Simulation summary

When Sc3BiSeS [#59] (2/2 superlattice) is calculated with r2SCAN, the atomic volume is 21.8 Å3/atom.

When Ta2GaC [#160] is calculated with r2SCAN, the atomic volume is 14.2 Å3/atom.

We ran PET-OMat-S (machine-learned potential) on Ru2CuAl2 [I4mm] and found that its atomic volume is 13.4 Å3/atom.

When BaPdRuGe2 [#119] is calculated with PET-OMAD-S (machine-learned potential), the atomic volume is 20.7 Å3/atom.